{"formula": "TiZrC2 (titanium zirconium carbide)", "sg": "No. 123", "case": "(1 1 0)-oriented surface, 6.8 Å film", "xc": "r²SCAN+D3(BJ)-ATM", "γ_surf [J/m2]": 1.86}
{"formula": "(0 1 0)-oriented TaNbAsP surface", "sg": "No. 44", "case": "5.1 Å film", "xc": "PET-OMAD-S (machine-learned potential)", "γ_surf [J/m2]": 2.67}
{"formula": "KNaI2 (potassium sodium iodide)", "sg": "No. 166", "case": "(11-20)-oriented surface, 4.7 Å film", "xc": "PBE+D4", "remark": "doubtful: it includes the strain energy of another functional's geometry", "γ_surf [J/m2]": 0.20}
{"formula": "AuCu3Sn4 intermetallic", "sg": "No. 164", "case": "(10-10)-oriented surface, 7.2 Å film", "xc": "PBE+D3(BJ)", "remark": "doubtful: it includes the strain energy of another functional's geometry", "γ_surf [J/m2]": 1.30}
{"formula": "(1 1 0)-oriented LaB5C surface", "sg": "No. 99", "case": "5.9 Å film", "xc": "LDA", "remark": "doubtful: it includes the strain energy of another functional's geometry", "γ_surf [J/m2]": 2.48}
{"formula": "(11-20)-oriented germanium carbide surface", "sg": "No. 166", "case": "6.5 Å film", "xc": "GGA-PBEsol", "remark": "doubtful: it includes the strain energy of another functional's geometry", "γ_surf [J/m2]": 1.52}
{"formula": "(1 0 0)-oriented tin antimonide surface", "sg": "No. 119", "case": "15.1 Å film", "xc": "PET-OMat-S (machine-learned potential)", "γ_surf [J/m2]": 0.26}
{"formula": "Mo", "sg": "Im-3m", "case": "(110) surface, 20.1 Å film", "experimental value": "Mo (Im-3m): mean surface energy = 1.96 J/m² (solid-vapor, at the melting point)", "xc": "LDA", "remark": "doubtful: it includes the strain energy of another functional's geometry", "γ_surf [J/m2]": 3.37}
{"formula": "MgZn3O4 (magnesium zinc oxide)", "sg": "No. 38", "case": "(0 1 0)-oriented surface, 11.7 Å film", "xc": "PBE+D3(BJ)", "remark": "doubtful: it includes the strain energy of another functional's geometry", "γ_surf [J/m2]": 3.16}
{"formula": "RhCo intermetallic", "sg": "No. 187", "case": "(11-20)-oriented surface, 5.3 Å film", "xc": "GGA-PBE", "γ_surf [J/m2]": 2.30}
{"formula": "(1 0 0)-oriented gamma-CuTi-type TiAg surface", "case": "7.2 Å film", "xc": "EAM (force field)", "γ_surf [J/m2]": 1.30}
{"formula": "NaLiSe (sodium lithium selenide)", "sg": "No. 216", "case": "(1 1 0)-oriented surface, 4.6 Å film", "xc": "SCAN", "remark": "doubtful: it includes the strain energy of another functional's geometry", "γ_surf [J/m2]": 0.32}
{"formula": "wurtzite CdTe", "sg": "P63mc", "case": "(10-10) surface, 16.2 Å film", "xc": "Stillinger-Weber (force field)", "γ_surf [J/m2]": 0.48}
{"formula": "(10-10)-oriented hcp ruthenium surface", "case": "9.3 Å film", "xc": "PBE+rVV10L", "remark": "doubtful: it includes the strain energy of another functional's geometry", "γ_surf [J/m2]": 3.44}
{"formula": "CoCu intermetallic", "sg": "No. 187", "case": "(11-20)-oriented surface, 7.4 Å film", "xc": "SevenNet-l3i5 (machine-learned potential)", "γ_surf [J/m2]": 1.89}
{"formula": "GeSiC", "sg": "C2/m", "case": "(010) surface, 6.9 Å film", "xc": "r²SCAN", "remark": "doubtful: it includes the strain energy of another functional's geometry", "γ_surf [J/m2]": 1.32}
{"formula": "(11-20)-oriented Bi2TeSe surface", "sg": "No. 166", "case": "7.0 Å film", "xc": "PET-OMat-S (machine-learned potential)", "γ_surf [J/m2]": 0.26}
{"formula": "(1 0 0)-oriented α-tungsten diphosphide surface", "case": "7.4 Å film", "xc": "GGA-PBE", "γ_surf [J/m2]": 1.54}
{"formula": "(0 0 1)-oriented NaCl-type lutetium bismuthide surface", "case": "12.3 Å film", "xc": "GGA-PBEsol", "γ_surf [J/m2]": 0.58}
{"formula": "(1 0 0)-oriented HfTiGeSi3 surface", "sg": "No. 5", "case": "4.3 Å film", "xc": "GGA-PBE", "remark": "doubtful: it includes the strain energy of another functional's geometry", "γ_surf [J/m2]": 1.41}
{"formula": "ThCr2Si2-type BaRu2As2", "sg": "I4/mmm", "case": "(101) surface, 7.8 Å film", "xc": "PET-MAD-S 1.6 (machine-learned potential)", "γ_surf [J/m2]": 1.34}
{"formula": "Si3C", "sg": "Imm2", "case": "(110) surface, 9.7 Å film", "xc": "Tersoff (force field)", "γ_surf [J/m2]": 2.15}
{"formula": "(0001)-oriented titanium(III) oxide surface", "sg": "No. 167", "case": "4.6 Å film", "xc": "LDA", "γ_surf [J/m2]": 1.57}
{"formula": "rock-salt ZrN", "sg": "Fm-3m", "case": "(001) surface, 20.4 Å film", "xc": "PET-OMAD-S (machine-learned potential)", "γ_surf [J/m2]": 1.44}
{"formula": "InScO3", "sg": "C2/m", "case": "(001) surface, 6.6 Å film", "xc": "GGA-PBE", "remark": "doubtful: it includes the strain energy of another functional's geometry", "γ_surf [J/m2]": 0.62}
{"formula": "(1 1 0)-oriented Heusler Ni2MnSn surface", "sg": "No. 225", "case": "8.6 Å film", "xc": "RPBE", "remark": "doubtful: it includes the strain energy of another functional's geometry", "γ_surf [J/m2]": 1.20}
{"formula": "(1 0 0)-oriented Pb3SSeTe surface", "sg": "No. 107", "case": "8.7 Å film", "xc": "SevenNet-l3i5 (machine-learned potential)", "γ_surf [J/m2]": 0.16}
{"formula": "CdPbSTe", "sg": "R3m", "case": "(11-20) surface, 6.3 Å film", "xc": "GGA-PBEsol", "γ_surf [J/m2]": 0.27}
{"formula": "PbCdTe2 (lead cadmium telluride)", "sg": "No. 166", "case": "(11-20)-oriented surface, 4.4 Å film", "xc": "PET-OMAD-S (machine-learned potential)", "γ_surf [J/m2]": 0.18}
{"formula": "RbTiPBr2", "sg": "P-6m2", "case": "(11-20) surface, 8.4 Å film", "xc": "GGA-PBE", "remark": "doubtful: it includes the strain energy of another functional's geometry", "γ_surf [J/m2]": -0.16}
{"formula": "Hf2RuNi intermetallic", "sg": "No. 225", "case": "(1 1 0)-oriented surface, 9.1 Å film", "xc": "rVV10", "remark": "doubtful: it includes the strain energy of another functional's geometry", "γ_surf [J/m2]": 1.93}
{"formula": "(1 1 0)-oriented chalcopyrite cadmium tin arsenide surface", "case": "8.6 Å film", "xc": "r²SCAN", "γ_surf [J/m2]": 0.56}